At the LAK + Boltzmann transport with a constant mean free path level, Ir1 Lu1 Sn1 in P-62m (r2SCAN-optimized geometry) (remark: not checked against measurements) shows a relative resistivity change in a transverse magnetic field (orbital effect, averaged over three axes, B times mean free path of 100 T nm) of 1.6 %, a relative resistivity change in a transverse magnetic field (orbital effect, averaged over three axes, B times mean free path of 1000 T nm) of 35 %, a longitudinal Lorentz-force magnetoresistance Δρ/ρ$_0$ (three-axis mean, B × mean free path = 100 T nm) of 0.76 % and a longitudinal Lorentz-force magnetoresistance Δρ/ρ$_0$ (three-axis mean, B × mean free path = 1000 T nm) of 14 %. At the PBEsol + Boltzmann transport with a constant mean free path level, BaPdGe3 in I4mm (r2SCAN structure) (remark: not checked against measurements) shows a relative resistivity change in a transverse magnetic field (orbital effect, averaged over three axes, B times mean free path of 100 T nm) of 1.6 %, a relative resistivity change in a transverse magnetic field (orbital effect, averaged over three axes, B times mean free path of 1000 T nm) of 45 %, a longitudinal Lorentz-force magnetoresistance Δρ/ρ$_0$ (three-axis mean, B × mean free path = 100 T nm) of 0.74 % and a longitudinal Lorentz-force magnetoresistance Δρ/ρ$_0$ (three-axis mean, B × mean free path = 1000 T nm) of 16 %. According to PBEsol + Boltzmann transport with a constant mean free path, Ga8 Rh3 Y3 in Immm (crystal structure from r²SCAN, cell edges a, b, c in order of increasing length) (remark: not checked against measurements) has a relative resistivity change in a transverse magnetic field (orbital effect, averaged over three axes, B times mean free path of 100 T nm) of 4.4 %, a relative resistivity change in a transverse magnetic field (orbital effect, averaged over three axes, B times mean free path of 1000 T nm) of 88 %, a longitudinal Lorentz-force magnetoresistance Δρ/ρ$_0$ (three-axis mean, B × mean free path = 100 T nm) of 2.3 % and a longitudinal Lorentz-force magnetoresistance Δρ/ρ$_0$ (three-axis mean, B × mean free path = 1000 T nm) of 28 %. At the r2SCAN + Boltzmann transport with a constant mean free path level, Ca1 Ni2 Si2 in I4/mmm (r2SCAN-optimized geometry) (remark: not checked against measurements) shows a relative resistivity change in a transverse magnetic field (orbital effect, averaged over three axes, B times mean free path of 100 T nm) of 1.2 %, a relative resistivity change in a transverse magnetic field (orbital effect, averaged over three axes, B times mean free path of 1000 T nm) of 31 %, a longitudinal Lorentz-force magnetoresistance Δρ/ρ$_0$ (three-axis mean, B × mean free path = 100 T nm) of 0.60 % and a longitudinal Lorentz-force magnetoresistance Δρ/ρ$_0$ (three-axis mean, B × mean free path = 1000 T nm) of 16 %.